Computed values

La,Y-codoped m-HfO2 (P21/c), 3.12% La and 3.12% Y per cation site, compensating V_O on 1.56% of O sites, zero external stress, random alloy modelled by one Hf30LaYO63 SQS
functional: HSE06 on r²SCAN+rVV10 geometries
remark: not checked against measurements
highest filled level relative to the polar Pca21 phase's (aligned at the anions): 0.05 eV
lowest empty level relative to the polar Pca21 phase's (aligned at the anions): 0.08 eV

scandium- and chlorine-doped ZrO2 in the nonpolar Pbcn o-phase (3.12% of cation sites and 1.56% of anion sites, respectively), zero external stress, random alloy modelled by one Zr31ScO63Cl SQS
functional: HSE06 on r²SCAN+rVV10 geometries
remark: not checked against measurements
highest filled level relative to the polar Pca21 phase's (aligned at the anions): -0.26 eV
lowest empty level relative to the polar Pca21 phase's (aligned at the anions): 0.10 eV

Y-doped antipolar Pbca HfO2 (Y on 12.5% of cation sites, compensating vacancies on 3.12% of O sites) with the dopants filling adjacent cation planes normal to the polar-phase b axis one after another, no applied stress or strain, modeled with a Hf28Y4O62 cell
functional: HSE06 on r²SCAN+rVV10 geometries
remark: not checked against measurements
highest filled level relative to the polar Pca21 phase's (aligned at the anions): -0.05 eV
lowest empty level relative to the polar Pca21 phase's (aligned at the anions): 0.14 eV

silicon-doped tetragonal-phase Hf0.25Zr0.75O2 (P42/nmc), doping level 3.12% of cation sites, zero external stress, random alloy modelled by one Zr24Hf7SiO64 SQS
functional: HSE06 on r²SCAN+rVV10 geometries
remark: not checked against measurements
highest filled level relative to the polar Pca21 phase's (aligned at the anions): -0.13 eV
lowest empty level relative to the polar Pca21 phase's (aligned at the anions): 0.12 eV